With PBE0-D3(BJ)/SMD//B3LYP-D4, we obtain for the breaking of the Si-Ge bond in a cluster model of SiGe, Si(SiH₃)₂(OH)-GeH₃, on reaction with F⁻ in the aqueous phase (1 M etchant, 3 more waters treated explicitly, associative channel) (remark: this method missed its lab check) a ΔG(separated reactants → reactant complex) at 25 °C of 14.1 kJ mol⁻¹, a G(TS1) − G(separated reactants) for Si–F formation at 25 °C of 53.6 kJ mol⁻¹, a ΔG for forming the first intermediate, an adduct, from the separate reactants at 25 °C of 31.5 kJ mol⁻¹, a relative Gibbs energy ΔG of INT2 (bond cleaved, incoming group bound to the central atom, 25 °C, separated reactants as zero) of 31.8 kJ mol⁻¹, a ΔG(TS3, H transfer) vs. separated reactants at 25 °C of 49.2 kJ mol⁻¹ and a ΔG of the product complex vs. separated reactants (25 °C) of -25.2 kJ mol⁻¹.
Calculations on a molybdenum atom occupying a silicon lattice site (Mo_Si) in 4H-SiC (P6₃mc) (4H, Si(k) site, q = +2) with HSE06 (partly with r2SCAN force constants) + T-matrix (remark: not checked against measurements; the defect's scattering is probably a little low; a weak resonance can come from the cell's size; from a small supercell, whose images affect the defect strongly) yield a frequency of resonant phonon scattering of 4.8 THz.